[RPBE] bcc elemental tantalum, Ni_Ta (remark: the same calculation in PBEsol missed its lab check): relaxation volume = -7.0 Å³, slope of the formation energy with tensile biaxial strain in the (110) plane = 81 meV/%, slope of the formation energy with tensile strain under uniaxial stress along [100] = 20 meV/%
[HSE06] gallium mononitride (GaN), nearest-neighbor B_Ga–H_i pair, ground-state configuration in each charge state (remark: not checked against measurements): relaxation volume (charge +1, Fermi level at the valence band top) = -4.6 Å³, relaxation volume (charge +1, Fermi level at the conduction band bottom) = 1.5 Å³, slope of the formation energy with tensile biaxial strain in the (001) plane (charge +1, Fermi level at the valence band top) = 8 meV/%, slope of the formation energy with tensile strain under uniaxial stress along [100] (charge +1, Fermi level at the valence band top, minimum over orientations) = -40 meV/%, slope of the formation energy with tensile strain under uniaxial stress along [100] (charge +1, Fermi level at the valence band top, maximum over orientations) = 88 meV/%
[HSE06] diamond cubic Si in Fd-3m, N on Si's site, in its lowest form at each charge: relaxation volume (charge -1, Fermi level at the valence band top) = -21.9 Å³, relaxation volume (charge -1, Fermi level at the conduction band bottom) = -19.0 Å³, slope of the formation energy with tensile biaxial strain in the (001) plane (charge -1, Fermi level at the valence band top) = 168 meV/%, slope of the formation energy with tensile strain under uniaxial stress along [110] (charge -1, Fermi level at the valence band top, minimum over orientations) = 3 meV/%, slope of the formation energy with tensile strain under uniaxial stress along [110] (charge -1, Fermi level at the valence band top, maximum over orientations) = 154 meV/%
[PBEsol] bixbyite In2O3 in Ia-3, interstitial S, in the lowest form on its migration path (remark: a rival form or path lies close; not checked against measurements): relaxation volume (charge +2, Fermi level at the valence band top) = 20.5 Å³, relaxation volume (charge +2, Fermi level at the conduction band bottom) = 31.1 Å³
[RPBE] rock salt zirconium(III) nitride, Cl_N (remark: not checked against measurements): relaxation volume = 12.6 Å³, slope of the formation energy with tensile biaxial strain in the (001) plane = -291 meV/%, slope of the formation energy with tensile strain under uniaxial stress along [100] = -120 meV/%
[PBEsol] ferroelectric orthorhombic hafnium(IV) oxide, Pd_i, in the lowest-energy configuration along its migration path (remark: a rival form or path lies close; not checked against measurements): relaxation volume (charge +2, Fermi level at the valence band top) = 16.5 Å³, relaxation volume (charge +2, Fermi level at the conduction band bottom) = 20.2 Å³
[HSE06] 4H-carborundum, Be_Si, ground-state configuration in each charge state (remark: the spin is unsure; not checked against measurements): relaxation volume (charge 0) = -0.4 Å³, slope of the formation energy with tensile biaxial strain in the (001) plane (charge 0) = 55 meV/%, slope of the formation energy with tensile strain under uniaxial stress along [100] (charge 0, minimum over orientations) = 13 meV/%, slope of the formation energy with tensile strain under uniaxial stress along [100] (charge 0, maximum over orientations) = 26 meV/%
[r2SCAN] cobalt disilicide (CoSi2) in Fm-3m, Pd_Co: relaxation volume (192-site supercell) = 8.6 Å³, distance from the defect atom to the nearest Si atom = 2.45 Å, Bader charge of the Pd defect atom = -1.47 e
[DD-r2SCAN] CaF2 in Fm-3m, interstitial H, in its lowest form at each charge (remark: not checked against measurements): relaxation volume (charge +1, Fermi level at the valence band top) = 6.2 Å³, relaxation volume (charge +1, Fermi level at the conduction band bottom) = 17.6 Å³, slope of the formation energy with tensile biaxial strain in the (001) plane (charge +1, Fermi level at the valence band top, minimum over orientations) = -92 meV/%, slope of the formation energy with tensile biaxial strain in the (001) plane (charge +1, Fermi level at the valence band top, maximum over orientations) = -33 meV/%, slope of the formation energy with tensile strain under uniaxial stress along [110] (charge +1, Fermi level at the valence band top, minimum over orientations) = -69 meV/%, slope of the formation energy with tensile strain under uniaxial stress along [110] (charge +1, Fermi level at the valence band top, maximum over orientations) = 17 meV/%
[DD-r2SCAN] hafnium zirconate (HfZrO4) in Pc, nearest-neighbor Al_Zr–V_O pair, ordered alloy, lowest-energy configuration for each charge state (remark: not checked against measurements): relaxation volume (charge +1, Fermi level at the valence band top) = -0.8 Å³, relaxation volume (charge +1, Fermi level at the conduction band bottom) = 1.3 Å³, slope of the formation energy with tensile biaxial strain in the (001) plane (charge +1, Fermi level at the valence band top) = 39 meV/%, slope of the formation energy with tensile strain under uniaxial stress along [100] (charge +1, Fermi level at the valence band top) = -13 meV/%
[PBEsol] metallic silver (Ag), Pd_Ag (remark: this method missed its lab check): relaxation volume = -2.7 Å³, slope of the formation energy with tensile biaxial strain in the (111) plane = 23 meV/%, slope of the formation energy with tensile strain under uniaxial stress along [100] = 3 meV/%
[DD-r2SCAN] wurtzite beryllium monoxide in P63mc, nearest-neighbor V_O–V_O pair, ground-state configuration in each charge state (remark: not checked against measurements): relaxation volume (charge 0) = -3.4 Å³, slope of the formation energy with tensile biaxial strain in the (001) plane (charge 0) = 76 meV/%, slope of the formation energy with tensile strain under uniaxial stress along [100] (charge 0) = 28 meV/%
[PBEsol] germanium (Ge), Zn_i, in the lowest-energy configuration along its migration path (remark: the same calculation in r2SCAN missed its lab check): relaxation volume (charge +2, Fermi level at the valence band top) = 17.4 Å³, relaxation volume (charge +2, Fermi level at the conduction band bottom) = 31.5 Å³
[RPBE] nickel (Ni), Ir_Ni (remark: this method missed its lab check): relaxation volume = 4.5 Å³, slope of the formation energy with tensile biaxial strain in the (111) plane = -71 meV/%, slope of the formation energy with tensile strain under uniaxial stress along [100] = -14 meV/%
[RPBE] hcp Co in P63/mmc, Be on Co's site (remark: this method missed its lab check): relaxation volume = -3.0 Å³, slope of the formation energy with tensile biaxial strain in the (001) plane = 59 meV/%, slope of the formation energy with tensile strain under uniaxial stress along [100] = 17 meV/%
[HSE06] aluminium nitride (AlN), Au_Al, ground-state configuration in each charge state (remark: not checked against measurements): relaxation volume (charge 0) = 9.1 Å³, slope of the formation energy with tensile biaxial strain in the (001) plane (charge 0) = -193 meV/%, slope of the formation energy with tensile strain under uniaxial stress along [100] (charge 0, minimum over orientations) = -116 meV/%, slope of the formation energy with tensile strain under uniaxial stress along [100] (charge 0, maximum over orientations) = -44 meV/%
[r2SCAN] nickel monosilicide (NiSi) in Pnma, Cl substituting for Ni in an off-center position (remark: a host atom left its site as it relaxed): relaxation volume (192-site supercell) = 17.2 Å³, distance from the defect atom to the nearest Ni atom = 2.16 Å, displacement of the Cl defect atom from the center of its site = 0.73 Å, Bader charge of the Cl defect atom = -0.88 e
[r2SCAN] β-trisilicon tetranitride in P63/m, nearest-neighbor Mg_Si–V_N pair, ground-state configuration in each charge state (remark: not checked against measurements): relaxation volume (charge -1, Fermi level at the valence band top) = 3.5 Å³, relaxation volume (charge -1, Fermi level at the conduction band bottom) = 1.2 Å³, slope of the formation energy with tensile biaxial strain in the (001) plane (charge -1, Fermi level at the valence band top) = -10 meV/%, slope of the formation energy with tensile strain under uniaxial stress along [100] (charge -1, Fermi level at the valence band top, minimum over orientations) = -62 meV/%, slope of the formation energy with tensile strain under uniaxial stress along [100] (charge -1, Fermi level at the valence band top, maximum over orientations) = 33 meV/%
[r2SCAN] molybdenum (Mo), Mn_Mo (remark: the same calculation in PBEsol missed its lab check): relaxation volume = -1.8 Å³, slope of the formation energy with tensile biaxial strain in the (110) plane = 34 meV/%, slope of the formation energy with tensile strain under uniaxial stress along [100] = 16 meV/%
[PBEsol] α-quartz silicon(IV) oxide, Cr_i, in the lowest-energy configuration along its migration path (remark: a rival form or path lies close; not checked against measurements): relaxation volume (charge 0) = 25.5 Å³
[r2SCAN] C in Fd-3m, vacancy of C next to a vacancy of C, in its lowest form at each charge (remark: the spin is unsure): relaxation volume (charge 0) = 0.0 Å³, slope of the formation energy with tensile biaxial strain in the (001) plane (charge 0, minimum over orientations) = -108 meV/%, slope of the formation energy with tensile biaxial strain in the (001) plane (charge 0, maximum over orientations) = 56 meV/%, slope of the formation energy with tensile strain under uniaxial stress along [110] (charge 0, minimum over orientations) = -109 meV/%, slope of the formation energy with tensile strain under uniaxial stress along [110] (charge 0, maximum over orientations) = 70 meV/%
[r2SCAN] RhAl in Pm-3m, H trapped at a vacancy of Rh, H next to 1 Rh and 4 Al (remark: rough, from a coarse k-mesh): relaxation volume = -1.9 Å³
[HSE06] α-Al2O3 in R-3c, interstitial N, in the lowest form on its migration path (remark: depends on the cell's size; not checked against measurements): relaxation volume (charge +3, Fermi level at the valence band top) = 11.2 Å³, relaxation volume (charge +3, Fermi level at the conduction band bottom) = 35.8 Å³
[r2SCAN] CuAu-I ordered InGaAs2 in P-4m2, interstitial Ag, an ordered alloy, in the lowest form on its migration path (remark: a rival form or path lies close; not checked against measurements): relaxation volume (charge +1, Fermi level at the valence band top) = 16.4 Å³, relaxation volume (charge +1, Fermi level at the conduction band bottom) = 31.8 Å³
[r2SCAN] indium gallium zinc oxide (InGaZnO4) in P2/m, Hf_In, ordered cation sublattice, most stable configuration taken separately for each charge state (remark: not checked against measurements): relaxation volume (charge +1, Fermi level at the valence band top) = 0.6 Å³, relaxation volume (charge +1, Fermi level at the conduction band bottom) = 3.7 Å³, slope of the formation energy with tensile biaxial strain in the (001) plane (charge +1, Fermi level at the valence band top) = 58 meV/%, slope of the formation energy with tensile strain under uniaxial stress along [100] (charge +1, Fermi level at the valence band top) = 2 meV/%
[r2SCAN] AlIr in Pm-3m, P_i migration, highest TS for 3D diffusion, P coordination: 3 Al + 2 Ir, off-lattice host Al (remark: the real crystal is probably full of vacancies, unlike this ideal one; rough, from a coarse k-mesh): relaxation volume = 26.0 Å³
[RPBE] copper (Cu), nearest-neighbor Mn_Cu–V_Cu pair, in the lowest-energy configuration along its migration path (remark: a rival form or path lies close; the same calculation in PBEsol missed its lab check): relaxation volume = -1.1 Å³
[r2SCAN] Rh2Si in Pnma, Si_Rh, Rh site, Wyckoff 4c, nearest neighbor Si, dNN = 2.39 Å: relaxation volume (192-site supercell) = 1.6 Å³, distance from the defect atom to the nearest Rh atom = 2.47 Å, displacement of the Si defect atom from the center of its site = 0.19 Å, Bader charge of the Si defect atom = 0.62 e
[r2SCAN] C54 titanium disilicide in Fddd, Ga_Si (remark: not checked against measurements): relaxation volume = 3.6 Å³, slope of the formation energy with tensile biaxial strain in the (001) plane = -48 meV/%, slope of the formation energy with tensile strain under uniaxial stress along [100] = -23 meV/%
[r2SCAN] magnesium monoxide (MgO), nearest-neighbor Sn_Mg–V_Mg pair, in the lowest-energy configuration along its migration path (remark: not checked against measurements): relaxation volume (charge 0) = 6.3 Å³
[DD-r2SCAN] anatase titanium(IV) oxide in I41/amd, nearest-neighbor Mg_Ti–N_O pair, ground-state configuration in each charge state (remark: the pair may not be bound; not checked against measurements): relaxation volume (charge -3, Fermi level at the valence band top) = 6.4 Å³, relaxation volume (charge -3, Fermi level at the conduction band bottom) = 7.2 Å³, slope of the formation energy with tensile biaxial strain in the (001) plane (charge -3, Fermi level at the valence band top) = -281 meV/%, slope of the formation energy with tensile strain under uniaxial stress along [100] (charge -3, Fermi level at the valence band top, minimum over orientations) = -132 meV/%, slope of the formation energy with tensile strain under uniaxial stress along [100] (charge -3, Fermi level at the valence band top, maximum over orientations) = -93 meV/%
[r2SCAN] AlZr3 in Pm-3m, Al_Zr: relaxation volume (108-site supercell) = -6.2 Å³, Bader charge of the antisite Al atom = -0.65 e